Computed values

1. Ba-Pd-Ga compound BaPdGa (#194): vdW-DF2 elastic stiffness c33 44.41 GPa, elastic stiffness c44 9.35 GPa, isotropic Poisson ratio (VRH) 0.423
2. beta′-Mg9Si5, Au-for-Mg substitution (4-fold site), substitution level 1/18: HSE06 (remark: doubtful: it includes the strain energy of another functional's geometry) substitution energy E_sub 0.06 eV
3. Zn-Ga-Al compound Zn2Ga2Al3 (#12), (1 0 0) slab, slab thickness = 17.1 Å: r2SCAN+SOC vacuum work function 4.27 eV
4. hafnium zirconium cobalt silicide (HfZrCoSi2) (#12): HSE06 density of states within about 0.2 eV of the Fermi energy 0.463 states/eV per atom
5. KBrF4 (#140): r2SCAN50 computed max. energy gap near EF 8.614 eV, computed energy gap between occupied and unoccupied states 8.614 eV
6. TiVC (I-4m2), (100) surface, 8.2 Å film: r2SCAN computed bandgap 0.00 eV
7. Ta8Mo (I4/mmm), (110) surface, 13.9 Å film: SG4 (remark: doubtful: it includes the strain energy of another functional's geometry) surface formation energy 2.74 J m⁻²
8. CrVP2O8F2 (#2), neutral Cr self-interstitial, 28 atoms/cell: r2SCAN0 computed energy gap between occupied and unoccupied states 1.643 eV, total spin magnetic moment of the cell 12 Bohr magnetons, max. atomic spin moment ms 2.611 Bohr magnetons
9. Sr2PdAg (P4/mmm), Mg substituting for Sr, 1 in 16: r2SCAN+SOC density of states within about 0.4 eV of the Fermi energy 0.445 states/eV per atom
10. Ti3Ni3GeSi2 (P-62m), (10-10) surface, 21.0 Å film: r2SCAN computed bandgap 0.00 eV
11. Ta-Ni compound TaNi (#194), Pd-for-Ni substitution, substitution level 1/18: r2SCAN density of states within about 0.4 eV of the Fermi energy 1.034 states/eV per atom
12. yttrium copper antimonide (YCuSb2) (#129), (1 0 0) slab, slab thickness = 10.6 Å: HSE06 vacuum work function 4.40 eV
13. MgLu2TiO6 (R-3), (11-20) surface, 8.1 Å film: HSE06 CBM depth below vacuum 2.11 eV
14. Y-Rh-Zn compound Y3RhZn2 (#123): LDA density of states within about 0.4 eV of the Fermi energy 0.724 states/eV per atom
15. Au-Cu-Ni compound Au5Cu2Ni2 (#44): EAM (force field) transverse acoustic velocity vT in polycrystalline form 1.491 km/s, Debye temperature (elastic) 205.0 K
16. vanadium boride (VB) (#62), (0 0 1) slab, slab thickness = 8.5 Å: r2SCAN-L (remark: doubtful: it includes the strain energy of another functional's geometry) surface formation energy 3.96 J m⁻²
17. Fe3PtPdNi3 (P4mm), Ag substituting for Pd, 1 in 4: SOGGA11 density of states within about 0.4 eV of the Fermi energy 1.118 states/eV per atom, spin polarization near EF -43.62 %, total spin magnetic moment of the cell 42.98 Bohr magnetons, max. atomic spin moment ms 2.849 Bohr magnetons
18. Ni-Cu-In compound NiCuIn4, slab model of the (101) surface, thickness ≈ 7 Å, indexed as {111} in the underlying cubic cell: HSE06 computed bandgap 0.00 eV
19. Rh-Pt compound Rh7Pt (#225), Ag-for-Pt substitution, substitution level 1/4: optB88-vdW (remark: doubtful: it includes the strain energy of another functional's geometry) substitution energy E_sub 1.19 eV
20. Sr-Pd-Ag compound Sr2Pd2Ag (#127), (1 0 0) slab, slab thickness = 14.8 Å: LDA vacuum work function 2.65 eV
21. Cr5Fe3 (Cmmm), (010) surface, 3.9 Å film: r2SCAN (remark: doubtful: the reference from which the result counts may be unsound) surface formation energy 3.01 J m⁻²
22. CrAu8Ag2 (P-1): r2SCAN (remark: not the ground state) net spin moment 0.38 μB per atom
23. BaCuSe2 (P4/nmm), (001) surface, 9.4 Å film: MS1 density of states within about 0.2 eV of the Fermi energy 0.457 states/eV per atom
24. Mg-La-Pd-Zn compound MgLaPd2Zn (#119), neutral Mg on the Zn site, 25 atoms/cell: r2SCAN mean outward displacement of first-shell atoms from the defect site 0.067 Å, displacement d_max of the most displaced host atom 0.090 Å